Relaxed structures from a DFT study of the recoil ejection of NH3 from the surface of initially bare TiN(100), then modified (added H: 16.8 per nm²)

They can include metastable forms, forms that only their symmetry keeps from distorting, and reference structures, such as a clean host or a free molecule. Many lattices were held, and may come from another functional. Learned potentials proposed many of the starting structures, and made any amorphous part.

A slab (12 H, 32 N and 32 Ti atoms), relaxed in r2SCAN with the first 32 atoms held:
76
Lattice="8.4487 0 0 0 8.4487 0 0 0 23" pbc="T T F"
N 0 0 2
Ti 2.112 0 2
N 4.224 0 2
Ti 6.337 0 2
Ti 0 2.112 2
N 2.112 2.112 2
Ti 4.224 2.112 2
N 6.337 2.112 2
N 0 4.224 2
Ti 2.112 4.224 2
N 4.224 4.224 2
Ti 6.337 4.224 2
Ti 0 6.337 2
N 2.112 6.337 2
Ti 4.224 6.337 2
N 6.337 6.337 2
Ti 0 0 4.112
N 2.112 0 4.112
Ti 4.224 0 4.112
N 6.337 0 4.112
N 0 2.112 4.112
Ti 2.112 2.112 4.112
N 4.224 2.112 4.112
Ti 6.337 2.112 4.112
Ti 0 4.224 4.112
N 2.112 4.224 4.112
Ti 4.224 4.224 4.112
N 6.337 4.224 4.112
N 0 6.337 4.112
Ti 2.112 6.337 4.112
N 4.224 6.337 4.112
Ti 6.337 6.337 4.112
N 6.328 6.328 6.249
N 0.008 0.008 6.27
N 4.221 0.009 6.263
N 2.113 2.113 6.256
Ti 4.234 2.08 6.272
N 6.33 2.112 6.274
Ti 8.432 2.099 6.281
N 0.009 4.221 6.263
Ti 2.08 4.234 6.272
N 4.225 4.225 6.259
Ti 6.378 4.229 6.27
N 2.112 6.33 6.274
Ti 4.229 6.378 6.27
Ti 8.44 6.357 6.268
Ti 2.099 8.432 6.281
Ti 6.357 8.44 6.268
H 6.187 0.125 8.209
H 0.125 6.187 8.209
Ti 4.213 4.213 8.278
Ti 6.29 6.29 8.308
Ti 4.086 0.031 8.379
Ti 0.051 0.051 8.362
Ti 2.134 2.134 8.444
N 4.226 2.123 8.389
N 8.429 2.066 8.39
Ti 6.303 2.256 8.421
Ti 0.031 4.086 8.379
N 2.123 4.226 8.389
N 6.355 4.274 8.431
Ti 2.256 6.303 8.422
N 4.274 6.355 8.431
N 2.066 8.429 8.39
H 7.363 7.363 9.457
H 6.379 1.843 10.168
H 1.841 6.38 10.168
H 2.107 2.107 10.252
N 4.201 0.138 10.583
N 0.138 4.2 10.582
H 3.446 0.79 10.823
H 0.793 3.445 10.822
H 5.09 0.573 10.852
H 0.568 5.089 10.854
H 7.711 4.041 11.076
H 4.049 7.712 11.077
